Computed values

Formula, Space group, System, Method, Remark, ΔHf [eV per atom], observed
InGa5Te5Se, Cm, "sheet, 1 layer", PBE+D3(BJ), -, -0.26, -
B2 NiAl, -, -, r²SCAN, doubtful: it includes the strain energy of another functional's geometry, -0.69, "formation enthalpy = -118.4 kJ/mol (cubic, 298 K)"
tetragonal MoWGe₂Si₂, I4₁md, -, PBE, doubtful: it includes the strain energy of another functional's geometry, -0.12, -
trigonal AgCuI₂, P3m1, -, PBE, doubtful: it includes the strain energy of another functional's geometry, -0.21, -
triclinic Cs₈Mg₄Sb₃AsI₄, P1, -, PET-OMAD-S (machine-learned potential), -, -0.85, -
monoclinic CoNiGeSi, P2₁, -, WC, doubtful: it includes the strain energy of another functional's geometry, -0.36, -
cubic PdPtCu₆, Fm3̄m, -, WC, doubtful: it includes the strain energy of another functional's geometry, -0.11, -
rhombohedral TiZrNTe₂, R3m, "nanosheet, 1-layer-thick film", optB88-vdW, doubtful: it includes the strain energy of another functional's geometry, -1.09, -